Simulation summary

DD-r2SCAN predicts that the point defect Au_Zr in monoclinic O2Zr [P21/c, monoclinic] (net spin 1 μB at charge -2 and 0 μB at charge -3, in a metastable form at charge -3) (remark: such values missed their lab check) has a vertical emission energy if radiative (electron capture at charge -2) of 0.58 eV and a vertical photoionization energy (electron release from charge -3) of 3.46 eV.
HISS gives Ti on Hf's site next to interstitial H in monoclinic HfO2 [P21/c] (net spin 0 μB at charge -1 and 1 μB at charge -2, in a metastable form at charge -2) (remark: one charge is never the lowest (negative U); the pair isn't bound at some charges; the host also self-traps holes; such values missed their lab check) a vertical emission energy if radiative (hole capture at charge -2) of 2.92 eV and a vertical photoionization energy (hole release from charge -1) of 6.09 eV.
HISS gives the point defect N_i in HfO4Zr [Pc, monoclinic] (net spin 0 μB at charge +5 and 1 μB at charge +4, in a metastable form at charge +5) (remark: a lower electronic state was found; one charge is never the lowest (negative U); an unsure charge correction; a lower structure may be missing; such values missed their lab check) a vertical emission energy if radiative (electron capture at charge +5) of 4.22 eV.
DD-r2SCAN predicts that C_O-V_O in α-quartz O2Si (net spin 0 μB at charge +2 and 1 μB at charge +1) (remark: an unsure charge correction; such values missed their lab check) has a vertical emission energy if radiative (electron capture at charge +2) of 6.63 eV, a vertical photoionization energy (electron release from charge +1) of 9.27 eV, a vertical emission energy if radiative (hole capture at charge +1) of 1.31 eV and a vertical photoionization energy (hole release from charge +2) of 3.95 eV.
HISS gives C on N's site next to a vacancy of Al in wurtzite AlN [P63mc] (net spin 0 μB at charge 0 and 1 μB at charge -1, in a metastable form at charge 0) (remark: one charge is never the lowest (negative U); the same atoms are lower as another defect; a lower electronic state was found; such values missed their lab check) a vertical emission energy if radiative (electron capture at charge 0) of 5.60 eV and a vertical photoionization energy (hole release from charge 0) of 1.02 eV.